Simulation summary

| compound | symmetry | method | energy of formation [eV per atom] |
|---|---|---|---|
| Sc2CuAu | P4/mmm | r2SCAN meta-GGA | -0.6 |